Calculated properties

| Formula | Space group | Method | Wavenumber of the lowest-lying optical phonon at the Brillouin zone centre (negative if imaginary) [cm⁻¹] |
|---|---|---|---|
| intermetallic MgRuIrSn | F4̄3m | PET-OMat-S (machine-learned potential) | 141.3 |